Simulation summary

compound  space group  case  functional  result
TlInO2  I-42d, tetragonal  -  r²SCAN  theoretical density 7.73 g/cm^3; energy relative to competing phases 174 meV atom⁻¹; cohesive energy of the solid 3.78 eV atom⁻¹
V6C5  P-1, triclinic  no spin  r²SCAN  theoretical density 5.74 g/cm^3; cohesive energy of the solid 6.63 eV atom⁻¹; DOS at E_F 0.507 per eV per atom
NaSr5Ti4V2N12  P4mm, tetragonal  -  GGA-PBEsol  theoretical density 4.62 g/cm^3; energy relative to competing phases 52 meV atom⁻¹; DOS at E_F 0.10 per eV per atom
BaV3Au  C2/m, monoclinic  -  r²SCAN  theoretical density 7.41 g/cm^3; energy relative to competing phases 86 meV atom⁻¹; cohesive energy of the solid 4.12 eV atom⁻¹; DOS at E_F 0.90 per eV per atom
MnFeO2(OH)  C2/c, monoclinic  -  r2SCAN+U+rVV10  theoretical density 4.47 g/cm^3; energy relative to competing phases 38 meV atom⁻¹
LaTa2NbN6  P21/c  -  r2SCAN+rVV10  theoretical density 8.69 g/cm^3; energy relative to competing phases -12 meV atom⁻¹; cohesive energy of the solid 7.06 eV atom⁻¹
ZnGa2As2  Pmm2  -  r2SCAN+rVV10  theoretical density 5.58 g/cm^3; energy relative to competing phases 88 meV atom⁻¹; cohesive energy of the solid 3.04 eV atom⁻¹; DOS at E_F 0.12 per eV per atom
CrV(PO4)N  C2, monoclinic  -  r²SCAN  theoretical density 4.03 g/cm^3; cohesive energy of the solid 5.50 eV atom⁻¹